crystal & symmetry & system & method & remark & result \\
\hline
amorphous Al2O3 with 7.2×10¹⁴ OH/cm² & - & reaction O-H* + Mo(PhEt)2 → O-Mo(PhEt)(PhEt·H)* (Mo(PhEt)2 = bis(ethylbenzene)molybdenum) at a full inhibitor layer of (dimethylamino)trimethylsilane (bound by SiMe3(NMe2) + H* → SiC3H9* + C2H7N; 2.7 per nm²), less one molecule per cell,, 1.11 nm² periodic slab model & optB88-vdW//r2SCAN+rVV10 & not checked against measurements; one patch of a glass that a learned potential made; the slab has a lower form & transition-state energy relative to the separated reactants 0.36 eV; ΔETS, inhibited minus uninhibited surface, each at its best site 0.33 eV; energy of the adsorbed products relative to the separated reactants -0.28 eV \\
MgAl2O4 spinel & Fd-3m & interstitial B & DD-RSH-CAM & - & closest boron–oxygen distance, charge state +3 1.35 Å; closest boron–oxygen distance, charge state +1 1.20 Å; closest boron–oxygen distance, charge state 0 1.29 Å; closest boron–oxygen distance, charge state -1 1.37 Å; closest boron–oxygen distance, charge state -2 1.46 Å; closest boron–oxygen distance, charge state -3 1.57 Å \\
O interstitial in an electrode/dielectric/electrode stack of (010)-oriented monoclinic HfO2 between Pt(111) & - & d = 1.9 Å from the electrode's outermost plane, interface 1, 9.4×10¹³ cm^-2 & HSE06 & one site in one model; run without spin; not checked against measurements & defect formation energy at the electrode Fermi level, referenced to O2 molecules -2.20 eV \\
amorphous InGaZnO4 with a low mass density of 4.75 g cm⁻³ & - & Ga atom (bonded to 5 O; to 4 O without the defect; 2.44 Å from the defect) at interstitial H (charge -1; as a hydroxyl; nearest metals Ga at 2.4 Å, Zn at 2.6 Å, In at 2.8 Å, Zn at 3.3 Å and Zn at 3.4 Å) & r2SCAN & not checked against measurements; a learned potential made the glass; metals trap two of the electrons, and in HSE06 such forms are almost never as stable as charge +1; includes a lasting rearrangement of the glass; without the cell's charged background, about 0.2 eV higher per unit of positive charge; with the core hole its sign may differ & ΔEB(Ga 1s, initial state) with respect to the pristine-film Ga average -0.05 eV; initial-state gallium 1s core-electron binding energy minus that of the same atom without the defect -0.41 eV \\
gas-phase reaction InH2(OEt) → InH3 + MeCHO & - & - & CCSD(T)//PBE0-D3(BJ) & not checked against measurements & enthalpy change of the reaction at 298 K 101.7 kJ mol⁻¹ \\
Co & P63/mmc, no. 194 & self-supporting film (orientation (0001), thickness 1.19 nm), thickness of 6 atomic planes & RPBE on rescaled PBEsol geometries & a lower magnetic state may have been missed & DOS at EF 0.892 states/(eV atom) \\
heavily N-doped 4H-SiC (P6_3mc) with 2.08% substitution on the Si sublattice (1.0×10²¹ cm⁻³) & - & dopants: neutral and periodic, site: hexagonal, neighbors: 4 C, lattice: undoped r2SCAN, site symmetry: 3m, SOC: off & r2SCAN & not checked against measurements; another form is close in energy, and other methods may prefer it & calculated mean energy of the lowest minority-spin impurity band in the gap (above the valence band edge) 0.27 eV; calculated bottom of the lowest minority-spin impurity band in the gap (above the valence band edge) 0.11 eV; calculated top of the lowest minority-spin impurity band in the gap (above the valence band edge) 0.47 eV; electron filling of the lowest-energy minority-spin impurity band in the bandgap 100 %; share on N of the lowest minority-spin impurity band in the gap 22 %; proportion of the lowest in-gap impurity band localised on the neighbours of N (minority spin) 26 % \\
free-standing (110) slab of tetragonal (P42/nmc) ZrO2 with 6 cation layers & - & planes indexed using lattice constants 3.6, 3.6, 5.2 Å, after adsorption of 2 H2O on each face of the 26 Å² cell & r2SCAN+rVV10 & not checked against measurements; sensitive to the arrangement of H & absolute value of the vacuum-level discontinuity across the film 0.01 eV; shift in bulk-based ionization potential from the bare-slab value (averaged over both surfaces) -2.00 eV \\
aqueous oxidation of the Si-Si bond of SiH3-SiH3 (a cluster model of silicon) by H2O2 with HF & - & 3 additional explicit water molecules, 1 M preassociated etchant, single-step oxidation & B3LYP-D4/C-PCM & this method missed its lab check & free energy difference at 25 °C between the two points that fix the ωB97M-V barrier (upper minus lower) 124.8 kJ mol⁻¹ \\
clean (111) facet of Cu & - & reaction HfCp(NMe2)3 → C11H22HfN3* + H* (by C-H scission; HfCp(NMe2)3 = (cyclopentadienyl)tris(dimethylamido)hafnium) at a full inhibitor layer of butanethiol (bound by BuSH → C4H9S* + ½ H2; 6.1 per nm²), A = 1.48 nm², P = 10 Pa & transition-state theory on rev-vdW-DF2//r2SCAN+rVV10 & not checked against measurements; a surface atom is drawn up, over an unknown barrier; from a constrained structure, not a true saddle; with estimated vibrations & log10 of the forward rate constant from the adsorbed state (s⁻¹) at 250 °C -27.9 \\
gaseous WH2Cl4 & - & name: tetrachlorodihydridotungsten & ωB97M-V without VV10//ωB97X-D3(BJ) & not checked against measurements & static electronic polarizability (αxx + αyy + αzz)/3 16.3 Å^3 \\
bare Ag(111) & - & ordered monolayer of the thiol C12H26S (R-SH → RS* + ½ H2, R = dodecyl), 3.97 molecules per nm², 2 per cell & rev-vdW-DF2 & this kind of calculation missed its lab check; without the metal adatoms that real thiolates bind; such tilts were far too large & mean tilt angle θ of the tails relative to the surface normal 48 degrees \\
β-Si3N4(0001) surface terminated with 6.0 OH nm⁻² and 6.0 NH nm⁻² & - & reaction O-H* + Hf(MeCp)2Me2 → O-Hf(MeCp)Me2* + MeCpH (Hf(MeCp)2Me2 = dimethylbis(methylcyclopentadienyl)hafnium), 1.50 nm² periodic slab model & ωB97M-V//r2SCAN+rVV10 & r2SCAN+rVV10 missed its lab check on barriers; a lower path may exist; the slab has a lower form & activation barrier relative to the adsorbed state 1.84 eV; transition-state energy relative to the separated reactants 0.95 eV \\
bare Rh(111) & - & Cl atom (bonded to 3 Rh of the surface) of the adsorbed product of the step AlCl3 → AlCl2* + Cl*, coverage 1.01 per nm² & RPBE ΔSCF on r2SCAN+rVV10 geometries & its lab check passed, but had no case like this; the product may have lower forms & Cl 2p3/2 binding energy (referenced to the Fermi level, calibrated to one measured line) 198.65 eV \\
1T-PtS2 monolayer, free-standing, with one top-side S point vacancy and one Ag atom & - & deposited from above, final relaxed position & r2SCAN+rVV10 & this method missed its lab check & out-of-plane position relative to the sheet center plane 1.72 Å \\
As1 Ge1 Se1 & Pnna, no. 52 & interstitial copper, growth conditions chosen to minimise the dopant's formation energy, Cu chemical potential -0.12 eV referenced to the element & r2SCAN+rVV10 with HSE06 band edges & not converged with the cell's size; a lower state may be missing; not checked against measurements & charge-state -1 formation energy (EF at the VB maximum) 3.22 eV \\